Computed values

crystal	space group	functional	result
U4Al7Si5	I4/mmm	DFT-r2SCAN	sizes of spin moments (with spin-orbit coupling, U) 1.76 μB
monoclinic Ag3PuI2F6	C2/m	DFT-r2SCAN	sizes of spin moments (with spin-orbit coupling, Pu) 2.65 μB
NiRuPt2	I4/mmm	DFT-r2SCAN	sizes of spin moments (with spin-orbit coupling, Ni) 0.61 μB
rhombohedral intermetallic Ta2VFe3	R-3m	DFT-r2SCAN	sizes of spin moments (with spin-orbit coupling, Fe) 2.28 μB
tetragonal (NH4)2ReI6	P4/mnc	r²SCAN+rVV10	sizes of spin moments (with spin-orbit coupling, Re) 2.06 μB
trigonal CaMnSnBr6 (calcium manganese tin bromide)	P-31c	r²SCAN+U+rVV10	sizes of spin moments (with spin-orbit coupling, Mn) 4.56 μB
CoNb4Te4	Pbam	r²SCAN+rVV10	sizes of spin moments (with spin-orbit coupling, Co) 1.28 μB
tetragonal intermetallic U2Co2Al	P4/mbm	DFT-r2SCAN	sizes of spin moments (with spin-orbit coupling, U) 1.33 μB; sizes of spin moments (with spin-orbit coupling, Co) 0.54 μB; net spin moment (with spin-orbit coupling) 2.60 μB per formula unit